[the study of a defect in HSE06 (with r2SCAN+rVV10's lattice and size correction)] ordered NaIn0.4Ga0.6O2 (space group C2/m), H_{i} center: H_i donor depth below the CBM, calculated with the HSE06 hybrid functional = 0.15 eV, defect acceptor charge transition level (CTL) relative to E_V from the HSE06 hybrid functional = 4.17 eV, HSE06 trap depth of the deepest defect level, relative to the nearest band edge = 0.15 eV, H⁺ interstitial formation energy at the valence band edge with respect to gas-phase H2 (HSE06 hybrid functional) = -1.47 eV
[a hydrogen-like model (on r2SCAN+rVV10's band mass)] Al2Ge5O13 (space group C2/c), H_{i} center (remark: a hydrogen-like estimate): H_i donor depth below the CBM, calculated with the HSE06 hybrid functional = 0.03 eV, HSE06 trap depth of the deepest defect level, relative to the nearest band edge = 0.03 eV